Simulation summary

A neutral vacant germanium site (site 1 of 5) in SnGe<sub>9</sub> [#119] (30-atom cell) was studied in MS2, where its density of states N(E) averaged over approximately E<sub>F</sub> ± 0.4 eV equals 0.203 states/eV per atom.

Within PBEsol+SOC, the (100) surface of UIr2Si2 [P4/nmm] (6.1 Å film) (remark: not the ground state) is found to have a density of states N(E) averaged over approximately E<sub>F</sub> ± 0.2 eV of 1.590 states/eV per atom, a maximum spin magnetic moment on a single atom of 1.729 μB and a maximum absolute site-resolved orbital moment m<sub>orb</sub> of 2.616 μB.

The (11-20) surface of MgCd2HgTe4 [R3m] (6.9 Å film) was studied in HISS, where its calculated E<sub>g</sub> equals 2.4 eV.

Within PBEsol+SOC, a (001)-oriented slab of Ti<sub>2</sub>Co (about 10 Å thick ({100} on the underlying cubic axes), with Zr for the outermost Ti) is found to have a net magnetic moment μ of 0.5 μB per atom.

Au<sub>4</sub>Al<sub>3</sub>(110) surface [#139] (12.2 Å film) was studied in HSE06 (remark: doubtful), where its density of states N(E) averaged over approximately E<sub>F</sub> ± 0.2 eV equals 0.273 states/eV per atom.

Within PBEsol, CdZn<sub>4</sub>Se<sub>4</sub>Te [#119] is found to have a cell volume per atom of 25 A^3/atom.

Within PET-OMat-S (machine-learned potential), a neutral germanium-on-tin antisite defect in SnGe<sub>10</sub>Si [#156] (48-atom cell, from the pure elements) is found to have an energy of formation of -0.3 eV.

ZrTi<sub>4</sub>Ir(010) surface [#12] (4.5 Å film) was studied in SG4 (remark: doubtful: it includes the strain energy of another functional's geometry), where its specific surface energy equals 2.0 J/m².

Si substituting for In (site 1 of 7) in In7N3P3As [Cm] (14.3% Si) was studied in LDA, where its density of states N(E) averaged over approximately E<sub>F</sub> ± 0.4 eV equals 0.177 states/eV per atom.

Nb<sub>2</sub>CuSi<sub>2</sub>(100) surface [#71] (7.3 Å film) was studied in HSE06, where its density of states N(E) averaged over approximately E<sub>F</sub> ± 0.2 eV equals 0.469 states/eV per atom.

A (001)-oriented slab of RuNiSi (about 10 Å thick (on the ordered crystal's own axes), with Co for the outermost Ni) was studied in HSE06, where its calculated E<sub>g</sub> equals 0.0 eV.

Silver incorporated on the zinc sublattice (site 5 of 7) in MgHfZn<sub>11</sub> [#2] (1 in 22) was studied in r²SCAN, where its ΔE<sub>sub</sub> equals 0.1 eV.